Calculated properties

With transition-state theory on RPBE with r2SCAN+rVV10's prefactor, we obtain for a single Al adatom at an A-type step on Al(111) with Ag in every other edge site (remark: the same calculation in r2SCAN+rVV10 missed its lab check on barriers; the adatom is metastable, as it's lower once it enters or rearranges the surface; the added element's arrangement is assumed; the prefactor is assumed, and may be tenfold off; only a scale, as the barrier is under 3 kT) an exchange rate per path for step descent at 25 °C of 9.6e+11 s⁻¹, an exchange rate per path for step descent at 100 °C of 1.2e+12 s⁻¹, an exchange rate per path for step descent at 250 °C of 1.5e+12 s⁻¹ and an exchange rate per path for step descent at 400 °C of 1.8e+12 s⁻¹.
With transition-state theory on PBEsol with r2SCAN+rVV10's prefactor, we obtain for a single Au atom adsorbed at a close-packed step of Pt(100) (remark: the same calculation in r2SCAN+rVV10 missed its lab check on barriers; the prefactor is assumed, and may be tenfold off) an exchange rate per path for step descent at 25 °C of 2.3e-11 s⁻¹, an exchange rate per path for step descent at 100 °C of 9.5e-07 s⁻¹, an exchange rate per path for step descent at 250 °C of 0.17 s⁻¹ and an exchange rate per path for step descent at 400 °C of 140 s⁻¹.